rVV10 predicts that Sb12P2Se14Te7 in #146 (dopants far apart) has an E_int of the pair (< 0 for attraction) of 0.174 eV.

PET-OMat-S (machine-learned potential) predicts that Hf9Zr3N5F in #8 (mid pair) has an E_int of the pair (< 0 for attraction) of 0.026 eV.

r²SCAN predicts that CuPd7Ag10 in P1 (far pair) (remark: doubtful: the reference from which the result counts may be unsound) has an E_int of the pair (< 0 for attraction) of 0.084 eV.

HSE06 predicts that Ti5MoSe8 in P1 (far pair) (remark: doubtful: it includes the strain energy of another functional's geometry) has an E_int of the pair (< 0 for attraction) of -0.088 eV.

HSE06 predicts that Al12GeP7As2Sb2 in #1 (near configuration) (remark: doubtful: it includes the strain energy of another functional's geometry) has an E_int of the pair (< 0 for attraction) of -0.551 eV.

PET-OMat-S (machine-learned potential) gives Na3Sr3La3O2F16 in #1 (near configuration) an E_int of the pair (< 0 for attraction) of -1.914 eV.

PBEsol predicts that Zr3Ti5PN7 in #5 (dopants far apart) (remark: doubtful: the reference from which the result counts may be unsound) has an E_int of the pair (< 0 for attraction) of -0.324 eV.

HSE06+D3(BJ) gives Ag2BC11F10 in #8 (mid pair) (remark: doubtful: it includes the strain energy of another functional's geometry) an E_int of the pair (< 0 for attraction) of -2.127 eV.